Calculated properties

1. amorphous In-Zn mixed oxide with a molar In-to-Zn ratio of 1:5, O atom (bonded to 4 Zn; 3.95 Å from the defect) at interstitial H (charge +1; as a hydroxyl; nearest metals Zn at 2.3 Å, Zn at 2.4 Å, Zn at 2.6 Å, Zn at 2.7 Å and Zn at 2.8 Å): HSE06 on r²SCAN geometries (remark: such values missed their lab check; a learned potential made the glass; includes a lasting rearrangement of the glass) ¹⁷O quadrupole coupling constant (C_Q) -2.04 MHz
2. amorphous In-Zn mixed oxide with a molar In-to-Zn ratio of 5:1, O atom (bonded to 2 In and 2 Zn; 2.59 Å from the defect) at an O vacancy (charge +2; the missing O was bonded to 4 In; nearest metals In at 2.3 Å, In at 2.7 Å, In at 2.7 Å, In at 2.8 Å and In at 3.4 Å): HSE06 on r²SCAN geometries (remark: such values missed their lab check; a learned potential made the glass) ¹⁷O quadrupole coupling constant (C_Q) -1.81 MHz
3. amorphous Ga-Zn mixed oxide with a molar Ga-to-Zn ratio of 2:1, O atom (bonded to 3 Ga; 3.99 Å from the defect) at interstitial H (charge -1; as a hydroxyl; nearest metals Ga at 2.2 Å, Ga at 2.2 Å, Zn at 2.4 Å, Ga at 2.9 Å and Ga at 3.1 Å): LAK on r²SCAN geometries (remark: such values missed their lab check; a learned potential made the glass; metals trap two of the electrons) ¹⁷O quadrupole coupling constant (C_Q) 5.77 MHz
4. a-InGaZnO4 model prepared by cooling at 3 K/ps, O atom (bonded to 1 In, 2 Ga and 1 Zn; 3.37 Å from the defect) at an O vacancy with one H 3.6 Å away (charge -1; as H on metal; the missing O was bonded to 2 In and 1 Zn; the metals nearest to the vacant site are Zn at 1.4 Å, Ga at 1.5 Å, In at 2.4 Å, Zn at 2.9 Å and Zn at 3.5 Å): LAK on r²SCAN geometries (remark: such values missed their lab check; a learned potential made the glass; metals trap two of the electrons, and in HSE06 such forms are almost never as stable as charge +1) ¹⁷O quadrupole coupling constant (C_Q) -2.02 MHz
5. amorphous In-Ga-Zn oxide (In:Ga:Zn = 1:4:1), O atom (bonded to 2 In and 1 Ga; 3.76 Å from the defect) at an O vacancy (charge +2; the missing O was bonded to 2 Ga and 1 Zn; nearest metals Ga at 1.9 Å, Zn at 2.1 Å, Ga at 2.6 Å, Ga at 3.4 Å and Ga at 3.4 Å): HSE06 on r²SCAN geometries (remark: such values missed their lab check; a learned potential made the glass; includes a lasting rearrangement of the glass) ¹⁷O quadrupole coupling constant (C_Q) 5.54 MHz
6. amorphous In-Ga mixed oxide with a molar In-to-Ga ratio of 1:5, O atom (bonded to 3 Ga; 2.55 Å from the defect) at an O vacancy (charge +2; the missing O was bonded to 3 Ga; nearest metals Ga at 2.2 Å, Ga at 2.6 Å, Ga at 2.9 Å, Ga at 3.1 Å and Ga at 3.1 Å): LAK on r²SCAN geometries (remark: such values missed their lab check; a learned potential made the glass) ¹⁷O quadrupole coupling constant (C_Q) 6.27 MHz
7. amorphous Ga-Zn mixed oxide with a molar Ga-to-Zn ratio of 5:1, O atom (bonded to 2 Ga and 1 Zn; 3.43 Å from the defect) at interstitial H (charge +1; as a hydroxyl; nearest metals Ga at 2.3 Å, Ga at 2.8 Å, Ga at 2.9 Å, Zn at 2.9 Å and Ga at 3.1 Å): HSE06 on r²SCAN geometries (remark: such values missed their lab check; a learned potential made the glass) ¹⁷O quadrupole coupling constant (C_Q) 5.04 MHz
8. amorphous phase of In-Ga-Zn-O with 10:1:1 cation stoichiometry, O atom (bonded to 4 In at 2.07 to 2.33 Å), defect-free, quenched sample 6: LAK on r²SCAN geometries (remark: such values missed their lab check; a learned potential made the glass) ¹⁷O quadrupole coupling constant (C_Q) 1.42 MHz
9. Ga2O3 in the amorphous state, O atom (bonded to 3 Ga; 2.38 Å from the defect) at interstitial H (charge -1; as H on metal; nearest metals Ga at 1.7 Å, Ga at 1.9 Å, Ga at 2.8 Å, Ga at 3.2 Å and Ga at 3.3 Å): HSE06 on r²SCAN geometries (remark: such values missed their lab check; a learned potential made the glass; usually not the lowest form at this charge) ¹⁷O quadrupole coupling constant (C_Q) 5.70 MHz
10. amorphous phase of In-Ga-Zn-O with 2:1:3 cation stoichiometry, O atom (bonded to 2 In and 1 Zn at 1.97 to 2.18 Å), defect-free, quenched sample 5: LAK on r²SCAN geometries (remark: such values missed their lab check; a learned potential made the glass) ¹⁷O quadrupole coupling constant (C_Q) 3.17 MHz
11. amorphous Ga-Zn oxide (Ga:Zn = 1:1), O atom (bonded to 2 Ga and 1 Zn; 3.21 Å from the defect) at an O vacancy with one H 3.9 Å away (charge -1; as H on metal; the missing O was bonded to 3 Ga; the metals nearest to the vacant site are Ga at 1.3 Å, Ga at 1.5 Å, Zn at 1.8 Å, Zn at 3.2 Å and Zn at 3.3 Å): HSE06 on r²SCAN geometries (remark: such values missed their lab check; a learned potential made the glass; metals trap two of the electrons) ¹⁷O quadrupole coupling constant (C_Q) 5.90 MHz
12. amorphous phase of In-Ga-Zn-O with 1:3:6 cation stoichiometry, O atom (bonded to 3 In and 1 Zn at 2.12 to 2.41 Å), defect-free, quenched sample 6: r²SCAN with semicore states (remark: such values missed their lab check; a learned potential made the glass; the sign means little, as η is near 1) ¹⁷O quadrupole coupling constant (C_Q) 4.04 MHz
13. amorphous phase of In-Ga-Zn-O with 1:2:1 cation stoichiometry, O atom (bonded to 1 In, 1 Ga and 1 Zn; 3.30 Å from the defect) at an O vacancy (charge +2; the missing O was bonded to 1 In, 1 Ga and 1 Zn; nearest metals Zn at 2.5 Å, In at 2.8 Å, Ga at 2.9 Å, Ga at 3.2 Å and Zn at 3.3 Å): DFT-r2SCAN (remark: such values missed their lab check; a learned potential made the glass) ¹⁷O quadrupole coupling constant (C_Q) 4.90 MHz, quadrupolar asymmetry parameter ηQ 0.41
14. amorphous phase of In-Ga-Zn-O with 1:1:4 cation stoichiometry, O atom (bonded to 1 Ga and 2 Zn at 1.85 to 1.99 Å), defect-free, quenched sample 6: r²SCAN with semicore states (remark: such values missed their lab check; a learned potential made the glass; the sign means little, as η is near 1) ¹⁷O quadrupole coupling constant (C_Q) 3.44 MHz
15. amorphous In-Ga mixed oxide with a molar In-to-Ga ratio of 2:1, O atom (bonded to 3 In and 1 Ga at 1.98 to 2.53 Å), defect-free, quenched sample 3: LAK on r²SCAN geometries (remark: such values missed their lab check; a learned potential made the glass) ¹⁷O quadrupole coupling constant (C_Q) 3.69 MHz
16. amorphous Ga-Zn mixed oxide with a molar Ga-to-Zn ratio of 1:2, O atom (bonded to 1 Ga and 2 Zn; 3.15 Å from the defect) at interstitial H (charge -1; as H on metal; nearest metals Zn at 1.7 Å, Ga at 1.8 Å, Ga at 2.7 Å, Zn at 2.8 Å and Zn at 3.0 Å): LAK on r²SCAN geometries (remark: such values missed their lab check; a learned potential made the glass; usually not the lowest form at this charge; includes a lasting rearrangement of the glass) ¹⁷O quadrupole coupling constant (C_Q) 5.02 MHz
17. amorphous In-Ga-Zn oxide (In:Ga:Zn = 3:1:1), O atom (bonded to 2 In and 2 Zn; 3.58 Å from the defect) at an O vacancy with one H 2.1 Å away (charge -1; as H on metal; the missing O was bonded to 1 In and 3 Zn; the metals nearest to the vacant site are Zn at 1.6 Å, Zn at 1.9 Å, In at 2.0 Å, Zn at 2.7 Å and Zn at 3.3 Å): LAK on r²SCAN geometries (remark: such values missed their lab check; a learned potential made the glass; it may ionize in a larger cell; metals trap two of the electrons, and in HSE06 such forms are almost never as stable as charge +1; the sign means little, as η is near 1) ¹⁷O quadrupole coupling constant (C_Q) -1.33 MHz
18. amorphous phase of In-Ga-Zn-O with 3:2:1 cation stoichiometry, O atom (bonded to 2 In and 1 Ga; 3.08 Å from the defect) at interstitial H (charge +1; as a hydroxyl; nearest metals Ga at 2.5 Å, In at 2.6 Å, In at 2.7 Å, In at 2.8 Å and In at 2.8 Å): LAK on r²SCAN geometries (remark: such values missed their lab check; a learned potential made the glass) ¹⁷O quadrupole coupling constant (C_Q) 4.27 MHz
19. amorphous In-Ga mixed oxide with a molar In-to-Ga ratio of 1:2, O atom (bonded to 1 In and 2 Ga; 2.43 Å from the defect) at an O vacancy holding one H (charge +1; as H on metal; the missing O was bonded to 1 In and 3 Ga; nearest metals Ga at 1.9 Å, Ga at 1.9 Å, Ga at 2.2 Å, In at 2.3 Å and Ga at 3.4 Å): DFT-r2SCAN (remark: such values missed their lab check; a learned potential made the glass) ¹⁷O quadrupole coupling constant (C_Q) 5.52 MHz, quadrupolar asymmetry parameter ηQ 0.22
20. amorphous phase of In-Ga-Zn-O with 2:3:1 cation stoichiometry, O atom (bonded to 1 In and 2 Ga; 3.74 Å from the defect) at interstitial H (charge -1; as H on metal; nearest metals In at 2.0 Å, In at 2.0 Å, Ga at 2.6 Å, Zn at 3.2 Å and In at 3.3 Å): DFT-r2SCAN (remark: such values missed their lab check; a learned potential made the glass; usually not the lowest form at this charge) ¹⁷O quadrupole coupling constant (C_Q) 6.24 MHz, quadrupolar asymmetry parameter ηQ 0.33
21. amorphous In-Ga mixed oxide with a molar In-to-Ga ratio of 3:1, O atom (bonded to 3 In and 1 Ga; 2.91 Å from the defect) at an O vacancy holding two H (charge 0; as two H on metals; the missing O was bonded to 3 In and 1 Ga; nearest metals Ga at 2.1 Å, In at 2.2 Å, In at 2.2 Å, In at 2.3 Å and In at 3.6 Å): DFT-r2SCAN (remark: such values missed their lab check; a learned potential made the glass) ¹⁷O quadrupole coupling constant (C_Q) 1.44 MHz, quadrupolar asymmetry parameter ηQ 0.33
22. amorphous In-Ga mixed oxide with a molar In-to-Ga ratio of 1:1, O atom (bonded to 2 In and 1 Ga; 3.90 Å from the defect) at an O vacancy holding one H (charge -1; as H on metal; the missing O was bonded to 2 In and 2 Ga; nearest metals Ga at 2.3 Å, In at 2.3 Å, Ga at 2.5 Å, In at 2.7 Å and Ga at 2.8 Å): HSE06 on r²SCAN geometries (remark: such values missed their lab check; a learned potential made the glass; it may ionize in a larger cell; metals trap two of the electrons, and in HSE06 such forms are almost never as stable as charge +1) ¹⁷O quadrupole coupling constant (C_Q) 6.42 MHz
23. amorphous phase of In-Ga-Zn-O with 1:1:2 cation stoichiometry, O atom (bonded to 2 In and 2 Zn; 3.23 Å from the defect) at an O vacancy (charge +2; the missing O was bonded to 2 In, 1 Ga and 1 Zn; nearest metals In at 2.3 Å, Zn at 2.5 Å, Ga at 2.8 Å, In at 2.8 Å and Ga at 3.0 Å): DFT-r2SCAN (remark: such values missed their lab check; a learned potential made the glass) ¹⁷O quadrupole coupling constant (C_Q) 1.62 MHz, quadrupolar asymmetry parameter ηQ 0.56
24. amorphous In-Zn oxide (In:Zn = 1:2), O atom (bonded to 4 In; 3.52 Å from the defect) at interstitial H (charge -1; as a hydroxyl; nearest metals Zn at 2.2 Å, In at 2.5 Å, Zn at 2.5 Å, Zn at 2.6 Å and Zn at 2.7 Å): HSE06 on r²SCAN geometries (remark: such values missed their lab check; a learned potential made the glass; it may ionize in a larger cell; metals trap two of the electrons, and in HSE06 such forms are almost never as stable as charge +1; includes a lasting rearrangement of the glass; the sign means little, as η is near 1) ¹⁷O quadrupole coupling constant (C_Q) -1.80 MHz